Computed values

| Crystal | Symmetry | Functional | Calculated conduction band minimum relative to the small hole polaron level, with any spin-orbit correction to Eg [eV] |
|---|---|---|---|
| K3ZnH5 | I4/mcm | derived from HSE06, and from the study of self-trapping (r2SCAN, with the carrier's self-interaction removed), with any spin-orbit correction | 3.38 |
| S6O17 | P1 | derived from HSE06, and from the study of self-trapping (r2SCAN+rVV10, with the carrier's self-interaction removed), with any spin-orbit correction | 2.96 |
| Rb3SiH3S2 | I4cm | derived from HSE06, and from the study of self-trapping (r2SCAN, with the carrier's self-interaction removed), with any spin-orbit correction | 2.60 |
| GaNbSi22O48 | P1 | derived from HSE06, and from the study of self-trapping (r2SCAN+rVV10, with the carrier's self-interaction removed), with any spin-orbit correction | 3.32 |
| thallium hexafluoroantimonate | R-3 | derived from HSE06, and from the study of self-trapping (r2SCAN+rVV10, with the carrier's self-interaction removed), with any spin-orbit correction | 2.84 |
| (H3O)3(N2O5)(NO3)3 | P1 | derived from HSE06, and from the study of self-trapping (r2SCAN+rVV10, with the carrier's self-interaction removed), with any spin-orbit correction | 1.69 |
| MgInGaF6 | Pnma | derived from HSE06, and from the study of self-trapping (r2SCAN, with the carrier's self-interaction removed), with any spin-orbit correction | 1.34 |
| YV3O9 | C2/c | derived from HSE06, and from the study of self-trapping (r2SCAN, with the carrier's self-interaction removed), with any spin-orbit correction | 2.57 |